Simulation summary

compound	functional	remark	result
L12 NbRh₃(110) on top of rhombohedral SnSb₂Te₄(0001)	r2SCAN+rVV10	this method failed a lab check: work of separation	work per unit area to separate the interface into two free surfaces 2.85 J/m^2
cubic LiCl(100) on top of rhombohedral RhF₃(011̄2)	r2SCAN+rVV10	-	work per unit area to separate the interface into two free surfaces 1.16 J/m^2; shortest interatomic distance across the interface 1.93 angstrom; interfacial dipole energy -0.971 eV
Ag(001) bonded to HfO₂(100) (polar orthorhombic hafnia structure)	r2SCAN+rVV10	this method failed a lab check: a work of adhesion's change between two substrates	reversible work per unit area to separate the interface into two free surfaces 0.710 J/m^2; adhesion work (no more than twice the surface energy of the metal) 0.713 J/m^2; equilibrium contact angle 117 degrees
I4/mmm NbGa3(112) on P-3m1 CaMg2As2(0001)	r2SCAN+rVV10	this method failed a lab check: work of separation	work per unit area to separate the interface into two free surfaces 1.18 J/m^2
cubic Lu₂O₃(100) on top of rhombohedral BaNiF₆(101̄0)	r2SCAN+rVV10	-	work per unit area to separate the interface into two free surfaces 1.55 J/m^2; shortest interatomic distance across the interface 2.11 angstrom; interfacial dipole energy -1.70 eV
Pnma Ca2GeO4(100) on P-421m BaS3(101), fit 2	r2SCAN+rVV10	-	work per unit area to separate the interface into two free surfaces 0.768 J/m^2; shortest interatomic distance across the interface 2.64 angstrom; interfacial dipole energy -1.23 eV
hexagonal Ta₂GaC(0001) on top of hexagonal Ta₂AlC(0001)	r2SCAN+rVV10	-	work per unit area to separate the interface into two free surfaces 7.05 J/m^2; shortest interatomic distance across the interface 3.02 angstrom; CPD -0.0295 eV
F-43m TiPtGe(110) on P4mm BaTiO3(100)	r2SCAN+rVV10	-	work per unit area to separate the interface into two free surfaces 1.82 J/m^2; shortest interatomic distance across the interface 1.99 angstrom; interfacial dipole energy 0.345 eV
P4/mbm V3B2(100) on C2/c Ba2ZnO3(001)	r2SCAN+rVV10	this method failed a lab check: work of separation	work per unit area to separate the interface into two free surfaces 2.69 J/m^2
Co(0001) on LaAlO3(10−10) (rhombohedral perovskite structure)	r2SCAN+rVV10	this method failed a lab check: a work of adhesion's change between two substrates	reversible work per unit area to separate the interface into two free surfaces 1.21 J/m^2; adhesion work (no more than twice the surface energy of the metal) 1.21 J/m^2; equilibrium contact angle 122 degrees
bcc Na(111) on top of monoclinic InGa₃N₄(010) [wurtzite (11-20)]	r2SCAN+rVV10	this method failed a lab check: work of separation	work per unit area to separate the interface into two free surfaces 1.22 J/m^2
tetragonal KrF₂(112) on top of cubic TiPtGe(110)	r2SCAN+rVV10	-	work per unit area to separate the interface into two free surfaces 5.80 J/m^2; shortest interatomic distance across the interface 1.79 angstrom; interfacial dipole energy 1.76 eV
orthorhombic MoO₃(100) on top of hexagonal MoS₂(0001)	r2SCAN+rVV10	-	work per unit area to separate the interface into two free surfaces 0.278 J/m^2; shortest interatomic distance across the interface 3.07 angstrom; interfacial dipole energy 1.44 eV
P63mc GaN(10-10) on C2/m AlNbO4(001)	r2SCAN+rVV10	-	work per unit area to separate the interface into two free surfaces 1.24 J/m^2; shortest interatomic distance across the interface 1.96 angstrom; interfacial dipole energy 0.509 eV
tetragonal PbClF(001) on top of tetragonal ZnF₂(110)	r2SCAN+rVV10	-	work per unit area to separate the interface into two free surfaces 0.383 J/m^2; shortest interatomic distance across the interface 2.47 angstrom; interfacial dipole energy -0.592 eV
cubic CaTe(100) on top of cubic BaF₂(111)	r2SCAN+rVV10	-	work per unit area to separate the interface into two free surfaces 0.482 J/m^2; shortest interatomic distance across the interface 2.16 angstrom; interfacial dipole energy 1.32 eV
cubic PbSe(111) on top of hexagonal BN(0001)	r2SCAN+rVV10	-	work per unit area to separate the interface into two free surfaces 0.216 J/m^2; shortest interatomic distance across the interface 3.37 angstrom; interfacial dipole energy 0.278 eV
L12 HfIr₃(110) on top of double perovskite Ca₃WO₆(010)	r2SCAN+rVV10	this method failed a lab check: work of separation	work per unit area to separate the interface into two free surfaces 2.19 J/m^2
rock-salt MgO(100) on top of tetragonal BaSe₃(100)	r2SCAN+rVV10	-	work per unit area to separate the interface into two free surfaces 0.302 J/m^2; shortest interatomic distance across the interface 2.81 angstrom; interfacial dipole energy -0.479 eV
Nb(110) bonded to S-terminated Ti₂SC(0001) (211 MAX structure)	r2SCAN+rVV10	-	reversible work per unit area to separate the interface into two free surfaces 3.40 J/m^2; adhesion work (no more than twice the surface energy of the metal) 3.40 J/m^2; equilibrium contact angle 68.2 degrees; metal–substrate distance 1.99 angstrom
cubic CsF(100) on top of anti-Ruddlesden–Popper Ca₄Bi₂O(001)	r2SCAN+rVV10	-	work per unit area to separate the interface into two free surfaces 0.530 J/m^2; shortest interatomic distance across the interface 2.22 angstrom; interfacial dipole energy -3.59 eV
spinel MgSc₂S₄(100) on top of tetragonal BiOCl(001)	r2SCAN+rVV10	-	work per unit area to separate the interface into two free surfaces 0.288 J/m^2; shortest interatomic distance across the interface 2.58 angstrom; interfacial dipole energy 1.81 eV
MAX-phase Ti₂AlN(0001) on top of InSe(0001) [P6̄m2]	r2SCAN+rVV10	this method failed a lab check: work of separation	work per unit area to separate the interface into two free surfaces 2.54 J/m^2
Fm-3m PtIn2(111) on Im-3m W(111)	r2SCAN+rVV10	-	work per unit area to separate the interface into two free surfaces 4.16 J/m^2; shortest interatomic distance across the interface 2.78 angstrom; CPD 0.0311 eV